crystal & space group & system & functional & computed E$_{gap}$ [eV] & experiment \\
\hline
(100)-oriented CuLaOSe surface & #129 & 6.0 Å slab & HSE03 & 1.72 & bulk CuLaOSe (P4/nmm): band gap 2.8 eV (direct) \\